At the r2SCAN meta-GGA level, cleavage through a sheet of Mn on Cu sites in the (111) plane of copper (Cu) [Fm-3m, #225] (manganese sheet concentration 9.04/nm², equivalent to 1 in every 2 primitive planar cells, neutral supercell, split at an interlayer distance of 2.06 Å and then relaxed, Mn on the exposed face) shows a work function Φ (of the face with Mn) of 4.58 eV.

At the r2SCAN meta-GGA level, cleavage through a sheet of Cl on N sites in the (10-10) plane of tantalum mononitride (TaN) [P-6m2, #187] (WC-type structure, 2.95 Cl per nm² or 1 per 4 primitive cells of the plane, neutral cell, cut between atomic planes 1.70 Å apart, with N outermost on one side and Ta on the other, with Cl on the relaxed surface after cleaving) (remark: r2SCAN probably overstates the clean faces' magnetism; the clean faces are a reconstruction, which may need heat to form) shows a work function Φ (of the face with Cl, on the side cut with N outermost) of 3.48 eV.